Na4LaCe3S8 [R-3m] was studied in r2SCAN shifted to the HSE06 gap, where its direct-transition absorption onset at α = 1 × 10⁴ cm⁻¹ equals 3.02 eV, its calculated absorption threshold measured from the band-gap energy equals 0.04 eV, its direct-transition absorption onset at α = 10 × 10⁴ cm⁻¹ equals 5.34 eV, its absorption coefficient at 589 nm from direct transitions equals 0.00 per μm and its ideal solar cell efficiency η (thickness L = 0.5 μm, direct absorption) equals 3.8 %.

Within r2SCAN+U+rVV10 shifted to the HSE06 gap, CsLiFe2Cl8 [C2/m] is found to have a direct-transition absorption onset at α = 1 × 10⁴ cm⁻¹ of 3.62 eV, a calculated absorption threshold measured from the band-gap energy of 0.09 eV, a direct-transition absorption onset at α = 10 × 10⁴ cm⁻¹ of 3.84 eV, an absorption coefficient at 589 nm from direct transitions of 0.00 per μm and an ideal solar cell efficiency η (thickness L = 0.5 μm, direct absorption) of 0.8 %.

Rb2V3O8 [P4bm] was studied in r2SCAN+U shifted to the HSE06 gap, where its direct-transition absorption onset at α = 1 × 10⁴ cm⁻¹ equals 3.10 eV, its calculated absorption threshold measured from the band-gap energy equals 0.06 eV, its direct-transition absorption onset at α = 10 × 10⁴ cm⁻¹ equals 3.17 eV, its absorption coefficient at 589 nm from direct transitions equals 0.00 per μm and its ideal solar cell efficiency η (thickness L = 0.5 μm, direct absorption) equals 3.6 %.

C11H7BF9N3 [P2_1] was studied in r2SCAN+rVV10 shifted to the HSE06 gap, where its direct-transition absorption onset at α = 1 × 10⁴ cm⁻¹ equals 5.11 eV, its calculated absorption threshold measured from the band-gap energy equals 0.01 eV, its direct-transition absorption onset at α = 10 × 10⁴ cm⁻¹ equals 5.12 eV, its absorption coefficient at 589 nm from direct transitions equals 0.00 per μm and its ideal solar cell efficiency η (thickness L = 0.5 μm, direct absorption) equals 0.0 %.

C6H6AgBF4N4 [Pc] was studied in r2SCAN+rVV10 shifted to the HSE06 gap, where its direct-transition absorption onset at α = 1 × 10⁴ cm⁻¹ equals 4.78 eV, its calculated absorption threshold measured from the band-gap energy equals 0.18 eV, its direct-transition absorption onset at α = 10 × 10⁴ cm⁻¹ equals 5.14 eV, its absorption coefficient at 589 nm from direct transitions equals 0.00 per μm and its ideal solar cell efficiency η (thickness L = 0.5 μm, direct absorption) equals 0.0 %.

RbHgGaF6 [P312] was studied in r2SCAN shifted to the HSE06 gap, where its direct-transition absorption onset at α = 1 × 10⁴ cm⁻¹ equals 6.22 eV, its calculated absorption threshold measured from the band-gap energy equals 1.04 eV, its direct-transition absorption onset at α = 10 × 10⁴ cm⁻¹ equals 6.67 eV, its absorption coefficient at 589 nm from direct transitions equals 0.00 per μm and its ideal solar cell efficiency η (thickness L = 0.5 μm, direct absorption) equals 0.0 %.

Tl2AgF8 [C2/m] was studied in r2SCAN shifted to the HSE06 gap, where its direct-transition absorption onset at α = 1 × 10⁴ cm⁻¹ equals 2.85 eV, its calculated absorption threshold measured from the band-gap energy equals 0.29 eV, its direct-transition absorption onset at α = 10 × 10⁴ cm⁻¹ equals 2.94 eV, its absorption coefficient at 589 nm from direct transitions equals 0.00 per μm and its ideal solar cell efficiency η (thickness L = 0.5 μm, direct absorption) equals 5.3 %.

Within r2SCAN shifted to the HSE06 gap, Ba3Gd2O5Br2 [I4/mmm] is found to have a direct-transition absorption onset at α = 1 × 10⁴ cm⁻¹ of 5.62 eV, a calculated absorption threshold measured from the band-gap energy of 0.77 eV, a direct-transition absorption onset at α = 10 × 10⁴ cm⁻¹ of 6.03 eV, an absorption coefficient at 589 nm from direct transitions of 0.00 per μm and an ideal solar cell efficiency η (thickness L = 0.5 μm, direct absorption) of 0.0 %.

Within r2SCAN+rVV10 shifted to the HSE06 gap, Rb2NaHoCl6 [I4/m] (remark: 4f levels left out) is found to have a direct-transition absorption onset at α = 1 × 10⁴ cm⁻¹ of 6.89 eV, a calculated absorption threshold measured from the band-gap energy of 0.10 eV, a direct-transition absorption onset at α = 10 × 10⁴ cm⁻¹ of 7.05 eV, an absorption coefficient at 589 nm from direct transitions of 0.00 per μm and an ideal solar cell efficiency η (thickness L = 0.5 μm, direct absorption) of 0.0 %.

Within r2SCAN+rVV10 shifted to the HSE06 gap, manganese phosphorus trisulfide [R-3] is found to have a direct-transition absorption onset at α = 1 × 10⁴ cm⁻¹ of 3.10 eV, a calculated absorption threshold measured from the band-gap energy of 0.03 eV, a direct-transition absorption onset at α = 10 × 10⁴ cm⁻¹ of 3.68 eV, an absorption coefficient at 589 nm from direct transitions of 0.00 per μm and an ideal solar cell efficiency η (thickness L = 0.5 μm, direct absorption) of 3.4 %.

Within r2SCAN+rVV10 shifted to the HSE06 gap, Rb3AlS3 [C2/m] is found to have a direct-transition absorption onset at α = 1 × 10⁴ cm⁻¹ of 4.28 eV, a calculated absorption threshold measured from the band-gap energy of 0.45 eV, a direct-transition absorption onset at α = 10 × 10⁴ cm⁻¹ of 4.73 eV, an absorption coefficient at 589 nm from direct transitions of 0.00 per μm and an ideal solar cell efficiency η (thickness L = 0.5 μm, direct absorption) of 0.0 %.

Within r2SCAN+rVV10 shifted to the HSE06 gap, C4H9ClN2 [C2/c] is found to have a direct-transition absorption onset at α = 1 × 10⁴ cm⁻¹ of 5.79 eV, a calculated absorption threshold measured from the band-gap energy of 0.10 eV, a direct-transition absorption onset at α = 10 × 10⁴ cm⁻¹ of 6.35 eV, an absorption coefficient at 589 nm from direct transitions of 0.00 per μm and an ideal solar cell efficiency η (thickness L = 0.5 μm, direct absorption) of 0.0 %.